DFT results

Compound & Space group & Case & Method & Remark & Drop in κ$_{lat}$ at T = 300 K [%] & Added lattice thermal resistivity Δ(1/κ$_{L}$) at 300 K [m K/kW] \\
\hline
B3 AlSb & - & indium substituting for aluminum (In$_\text{Al}$), defect conc. 1E20/cm³, charge 0 & r2SCAN + T-matrix and Boltzmann transport & this method missed its lab check & 50 & 16 \\
MgO & Fm$\bar{3}$m & phosphorus substituting for oxygen (P$_\text{O}$), neutral charge state, 1 unpaired electron, defect concentration 1 × 10²⁰ cm⁻³ & HSE06 (partly with r2SCAN force constants) + T-matrix and Boltzmann transport & the same calculation in r2SCAN missed its lab check; leaves out scattering by the defect's spin or reorientation; the change in the bonds probably reaches beyond the atoms calculated & 37 & 11 \\
wurtzite GaN & P63mc & W on Ga's site, charge +3, no free-carrier scattering, 1e20 defects/cm³, averaged over directions & r2SCAN + T-matrix and Boltzmann transport & this method missed its lab check on dopants that give free carriers; the defect's scattering is probably a little low & 63 & 7.1 \\
3C-SiC & F-43m & Mn on Si's site, charge +1, 2 unpaired electrons, no free-carrier scattering, 1e20 defects/cm³ & r2SCAN + T-matrix and Boltzmann transport & this method missed its lab check on dopants that give free carriers; the defect's scattering is probably a little low; leaves out scattering by the defect's spin or reorientation; may not be converged in the phonon mesh & 45 & 1.6 \\
zincblende GaAs & - & antimony substituting for gallium (Sb$_\text{Ga}$), q = +2, defect density 1×10²⁰ cm⁻³, without phonon-carrier scattering & PBEsol (partly with r2SCAN force constants) + T-matrix and Boltzmann transport & the same calculation in r2SCAN missed its lab check on dopants that give free carriers; the defect's scattering is probably a little low; the change in the bonds probably reaches beyond the atoms calculated; from a small supercell, whose images affect the defect strongly & 22 & 7.6 \\
ZnInGaO$_{4}$ & R3m & V_In, ordered structure, charge state -3, phonon-carrier scattering neglected, defect concentration 1×10²⁰ cm⁻³, directionally averaged & HSE06 (partly with r2SCAN force constants) + T-matrix and Boltzmann transport & the same calculation in r2SCAN missed its lab check on dopants that give free carriers; the defect's scattering is probably a little low; the real, disordered material conducts heat much less well; probably a little high, from the phonon mesh; a lower structure may have been missed; this charge state may not be the stable one & 32 & 19 \\
cubic diamond (C) & - & chlorine at a substitutional site (Cl$_\text{C}$), q = +2, S = 1/2, n$_{def}$ = 1 × 10²⁰ cm⁻³, no scattering by free electrons or holes & PBEsol (partly with r2SCAN force constants) + T-matrix and Boltzmann transport & the same calculation in r2SCAN missed its lab check on dopants that give free carriers; leaves out scattering by the defect's spin or reorientation; from a small supercell, whose images affect the defect strongly; the force constants are rough & 81 & 1.9 \\
c-Si & - & niobium at a substitutional site (Nb$_\text{Si}$), 1E20 defects/cm3 of charge +1, Nb relaxes away from the ideal site, phonon scattering by carriers not included & r2SCAN + T-matrix and Boltzmann transport & this method missed its lab check on dopants that give free carriers & 61 & 9.4 \\